crystal & system & method & remark & σ$_n$ at ε = 33% [GPa] & σ$_n$ at ε = 33.75% [GPa] & σ$_n$ at ε = 34.5% [GPa] & σ$_n$ at ε = 36% [GPa] & σ$_n$ at ε = 39% [GPa] & σ$_n$ at ε = 42% [GPa] \\
\hline
interstitial N at the Σ5 (210)[001] symmetric tilt grain boundary in fcc Cu & one N atom per 0.14 nm² of boundary, pulled along its normal at 0 K with the lateral lattice held, 30-site bicrystal 3.6 Å across at its narrowest with boundaries 12 Å apart, strain counted from the clean bicrystal's length, tension positive & DFT-PBEsol & a rearranged structure's, as it has already given way in part & 17.7 & 15.6 & 14.6 & 14.0 & 15.5 & 16.0 \\